crystal	symmetry	system	method	result
Y₄ON₃	#12	-	r²SCAN	volumetric mass density 5.96 g/cm3; crystal binding energy relative to isolated atoms 6.53 eV atom⁻¹; N(E_F) 0.158 per eV per atom
Cu2Be13Te14	P2221	-	r2SCAN+rVV10	volumetric mass density 5.29 g/cm3; E_compound − E_competing phases 28 meV atom⁻¹; crystal binding energy relative to isolated atoms 3.63 eV atom⁻¹
silicon monotelluride	#36	-	r2SCAN+D4	volumetric mass density 4.46 g/cm3; E_compound − E_competing phases 63 meV atom⁻¹
SbAsTe₂S	#156	-	r2SCAN+rVV10	volumetric mass density 5.76 g/cm3; E_compound − E_competing phases 31 meV atom⁻¹; crystal binding energy relative to isolated atoms 2.89 eV atom⁻¹
Fe₂Si₃	#116	-	r²SCAN	volumetric mass density 5.56 g/cm3; crystal binding energy relative to isolated atoms 4.84 eV atom⁻¹
BaCsP	#62	-	r²SCAN	volumetric mass density 4.28 g/cm3; E_compound − E_competing phases -51 meV atom⁻¹; crystal binding energy relative to isolated atoms 2.93 eV atom⁻¹
V₅Ge₃	#193	ISPIN = 1	r²SCAN	volumetric mass density 7.09 g/cm3; crystal binding energy relative to isolated atoms 4.72 eV atom⁻¹; N(E_F) 0.849 per eV per atom
MoVTi₂C₄	#166	-	r²SCAN	volumetric mass density 6.14 g/cm3; crystal binding energy relative to isolated atoms 6.90 eV atom⁻¹; N(E_F) 0.409 per eV per atom
Al₂MgSiN₄	#7	-	r²SCAN	volumetric mass density 3.21 g/cm3; E_compound − E_competing phases 27 meV atom⁻¹; crystal binding energy relative to isolated atoms 5.56 eV atom⁻¹
Cu₄KTe₂S	#123	-	GGA-PBEsol	volumetric mass density 5.92 g/cm3; E_compound − E_competing phases 80 meV atom⁻¹; N(E_F) 0.35 per eV per atom
BeNiSi	#129	-	r²SCAN	volumetric mass density 4.80 g/cm3; crystal binding energy relative to isolated atoms 4.61 eV atom⁻¹; N(E_F) 0.42 per eV per atom
Sc₂SbTe	#194	-	r²SCAN	volumetric mass density 5.51 g/cm3; E_compound − E_competing phases -13 meV atom⁻¹; crystal binding energy relative to isolated atoms 4.49 eV atom⁻¹; N(E_F) 0.63 per eV per atom
GaRu₄Ge₃	#123	-	r2SCAN+rVV10	volumetric mass density 10.68 g/cm3; E_compound − E_competing phases 9 meV atom⁻¹; crystal binding energy relative to isolated atoms 5.55 eV atom⁻¹; N(E_F) 0.21 per eV per atom
V₂SrBaO₆	#36	-	r2SCAN+U	volumetric mass density 5.52 g/cm3; E_compound − E_competing phases 80 meV atom⁻¹
NbTiBi₂O₇	#5	-	r²SCAN	volumetric mass density 7.48 g/cm3; E_compound − E_competing phases 121 meV atom⁻¹; crystal binding energy relative to isolated atoms 5.48 eV atom⁻¹; N(E_F) 0.13 per eV per atom
Rb6Ba2Pd	P-3m1	-	r2SCAN+rVV10	volumetric mass density 2.28 g/cm3; E_compound − E_competing phases 24 meV atom⁻¹; crystal binding energy relative to isolated atoms 1.66 eV atom⁻¹; N(E_F) 0.72 per eV per atom